When Hf on Y's site next to interstitial H in cubic Y2O3 in Ia-3 (charge -1, spin 1/2, on the Y site with 6 O at a mean 2.28 Å, about C1 symmetry, nucleus: O with 4 Y at 2.22 to 2.29 Å, 4.46 Å from the atom with the most spin) is calculated with HSE06 hybrid DFT, the ¹⁷O A_iso is -14.4 MHz, the electron–nuclear dipolar coupling constant T for ¹⁷O (A∥ = A_iso + 2T) is -3.46 MHz, the ¹⁷O quadrupole coupling constant is -0.91 MHz, the ηQ is 0.85, the integrated spin magnetization in the atom's Voronoi volume is 0.065 electrons and the s-projected spin magnetization within the atom's PAW sphere is 0.002 electrons.
When the band of the torsion of OH bonded to Si (one mode per cell) at the reacting site after the step O-HfBr3* + NH3 → O-HfBr2(NH2)* + HBr (earlier: HfBr4 binds at O-H and loses Br as HBr) on (101) surface of α-cristobalite SiO2 with 4.9 Q³ silanols/nm² (simulation cell of 1.6 nm²) is calculated with HSE06-D3(BJ) (remark: such values missed their lab check in r2SCAN+rVV10; the product may have lower forms), the harmonic vibrational wavenumber ν̃ is 858 1/cm.
We ran harmonic transition-state theory on r²SCAN+rVV10//rev-vdW-DF2 on the reaction RuCp2* → Ru(Cp)* + (Cp)* on Ru(10-15) (remark: the same calculation in rev-vdW-DF2 missed its lab check on barriers; an adsorbate's ring lies on the surface, and has nearly left its metal; DFT didn't follow the whole path) and found that its log10 of the backward rate constant in site⁻¹ s⁻¹ at 300 °C and unit coverages is -3.4.
When the product complex of the gas-phase protolysis Ni(EtCp)2 + HI → Ni(EtCp)I + EtCpH (triplet; EtCpH: 1-ethylcyclopentadiene) is calculated with ωB97X-D3(BJ), the H–C distance (bond formed in the reaction) is 1.10 angstrom and the hydrogen-carbon bond order from Mayer analysis for the bond that the reaction forms is 0.91.
When an O atom (bonded to 2 In and 1 Ga at 1.86 to 2.31 Å) in amorphous InGaZnO4 generated with a cooling rate of 3 K/ps (quenched sample no. 6, free of defects) is calculated with LAK on r²SCAN geometries (remark: such values missed their lab check; a learned potential made the glass), the C_Q(¹⁷O) is -2.80 MHz.
When a near-interface oxygen vacancy in the a-Al2O3/SnO(001) stack (1.7 Å into the amorphous Al2O3 from interface 1, total charge 0, reaction: the O vacancy + H2 → 2 H on its cations) is calculated with HISS (remark: one path at one site in one model; not checked against measurements), the ΔEIS vs. neutral site + H2(g) is -0.02 eV, the transition-state energy relative to the isolated neutral site and gas-phase H2 is 0.96 eV and the FS energy referenced to the separated reactants, neutral site and gas-phase H2 is -0.93 eV.
We ran r²SCAN ΔSCF on r²SCAN+rVV10 geometries on a Ru atom (bonded to 4 O) of intact adsorbed RuO4 on chlorinated rutile TiO2(110), with 2.6 terminal Cl and 2.6 bridging Cl per nm² (coverage 0.87 per nm²) (remark: not checked against measurements; less sure for a transition metal in a compound) and found that its Ru 3d5/2 XPS shift due to initial-state effects, relative to Ru with 4 bonded O neighbors in RuO4 vapor is 1.12 eV.
We ran r2SCAN meta-GGA on Mg substituting for Al at the Σ5 (310)[001] symmetric tilt grain boundary in L12 Al3Sc (one solute atom per 1.06 nm²) (remark: not checked against measurements) and found that its solute-induced change in the work of separation per solute atom in the Rice-Wang model, solute staying where cleavage leaves it (negative = embrittling) is 0.00 eV, its ΔW_sep per unit area, no solute redistribution after cleavage is 0.00 J m⁻² and its energy to transfer the solute from a substitutional site in bulk Al3Sc to the free-surface site where cleavage leaves it is -0.34 eV.
When the reaction SiCH3* → CH3* + Si* on Si/Ti-terminated C54-TiSi2(131) (axes a < b < c) is calculated with optB88-vdW//rev-vdW-DF2 (remark: the same calculation in rev-vdW-DF2 missed its lab check), the activation energy from the adsorbed reactant is 0.54 eV.
When the WOF4 + PH3 → WO(PH2)F3 + HF protolysis transition state in the gas phase (singlet pathway) is calculated with ωB97X-D3(BJ), the forming H–F bond length is 1.24 angstrom and the MBO(H···F) for the bond being formed is 0.35.
When a Zr dopant on an Al site (Zr_Al) in α-Al2O3 (overall spin moment 0 μB when the defect charge is +1, 1 μB when it is 0) is calculated with DD-r²SCAN (remark: such values missed their lab check), the Franck–Condon shift dFC in charge state +1, from the geometry of charge state 0 is 1.23 eV, the HR factor, q = +1, starting at the q = 0 geometry is 15, the 1D effective phonon energy ħΩ, charge +1, +1/0 CCD is 75 meV, the Franck–Condon shift dFC in charge state 0, from the geometry of charge state +1 is 1.24 eV, the HR factor, q = 0, starting at the q = +1 geometry is 15 and the 1D effective phonon energy ħΩ, charge 0, +1/0 CCD is 73 meV.
When Si substituting for P at the P core of a 90° Shockley partial in GaP in #216 (Burgers vector 1/6⟨112⟩, line along ⟨110⟩, glide plane (111), core structure: glide set, with the double-period reconstruction, one defect per 15.4 Å of line) is calculated with r2SCAN meta-GGA, the nearest-neighbor distance of Si at the dislocation core, charge state -1 is 2.31 angstrom, the Löwdin atomic charge of Si at the dislocation core (defect charge state -1) is 0.07 e, the core-centre distance of the minimum-energy site, charge -1 is 0.6 angstrom and the percentage excess in Voronoi volume, in the pristine core, at its preferred site in charge state -1 is -0.3 %.